Simulation summary

cubic AlAs (F-43m, No. 216), recoiling Al atom, bonded to 4 As, 144-atom cell at 0 K, kicked about 3° off [110], 38° from pointing at a bonded neighbour, on a line that passes 0.2 Å from the Al atom 4.0 Å ahead / r2SCAN molecular dynamics (remark: not checked against measurements) / TDE for any surviving defect 11.4 eV / displacement threshold energy E_d for creating a Frenkel pair of any atom 11.4 eV
a free-standing (110) film of 8 cation layers cut from polar orthorhombic (Pca21) Hf0.5Zr0.5O2, polar axis c, Hf and Zr in alternate planes, with 1 × (O added as a peroxide) on each face per 37 Å² cell / r2SCAN+rVV10 (remark: not checked against measurements; the k-mesh can miss a band edge) / E_vac − E_CBM(bulk) averaged over both faces 2.81 eV
non-crystalline SiO2 with free OH at an areal density of 1.4 nm⁻², etch step (*O)3Si(OH) + HF(g) + HF(g) → (*O)2SiF(OH) + *OH + HF(g) (HF breaking the Si-O back bond, with a second HF as the proton's relay), at the Si that starts bonded to O at 1.62, O at 1.63, O at 1.65 and O at 1.66 Å, whose 1.66 Å bond breaks, 1.45 nm² cell / transition-state theory on RPBE//r2SCAN+rVV10 (remark: r2SCAN+rVV10 missed its lab check on barriers; a higher saddle may lie on the way; one patch of a glass that a learned potential made; one site of one small amorphous model; the barrier may be largely the molecule's release from another site; the surface is metastable, as it has a lower form) / log base 10 of the per-second reaction rate constant of the adsorbed species at 25 °C -1.6 / log base 10 of the per-second reaction rate constant of the adsorbed species at 250 °C 4.7
bare InP(110), N atom (bonded to 2 C, and to In of the surface) of intact adsorbed pyridine, coverage 0.68 per nm² / HSE06 ΔSCF on r2SCAN+rVV10 geometries (remark: not checked against measurements; less sure, as electrons probably drifted into a level that the hole pulls down) / nitrogen 1s core-level binding energy shift relative to N with 2 C neighbours in gaseous pyridine 0.17 eV
bare Mo(110) slab, B atom (in B2H5; bonded to 4 H and B) of the adsorbed product of the step B2H6 → H* + B2H5* (B2H6 dissociates at its B-H bond), coverage 0.89 per nm² / r2SCAN+rVV10 (remark: the product may have lower forms) / B-H bond length (min) 1.19 Å / largest bonded B–H distance 1.32 Å / bond distance R(B–B) 1.78 Å / height relative to the topmost heavy atom of the surface before adsorption 3.4 Å
tetragonal MoSi2 (I4/mmm, No. 139), V(Mo) / r2SCAN + dilute-defect thermodynamics with r2SCAN vibrations (remark: this method missed its lab check on diffusion in compounds; may not be converged with the cell's size) / base-10 logarithm of the equilibrium number of defects per lattice site at 400 °C in the stoichiometric compound -17.3 / log10 of the equilibrium defect concentration per lattice site at 400 °C with 0.2 at.% excess Mo -39.0 / log10 of the equilibrium defect concentration per lattice site at 400 °C with 0.2 at.% excess Si -2.5
AlI2 adsorbed on Al/Co-terminated CoAl(110) precovered with 6.6 Cl per nm², 0.91 nm² cell / r2SCAN+rVV10//rev-vdW-DF2 (remark: the same calculation in rev-vdW-DF2 missed its lab check on clean surfaces; an adsorbed state may be short-lived; the slab's lower magnetic state isn't used) / formation energy (reference species: Al(s), HI(g), H2(g)) -3.52 eV
gas-phase ion-pair formation e⁻ + SiH(NMe2)2 → SiH(NMe2)⁻ + NMe2⁺ (rearranged) + e⁻ / CCSD(T)//ωB97X-D3(BJ) (remark: not checked against measurements) / thermochemical threshold at 0 K 7.86 eV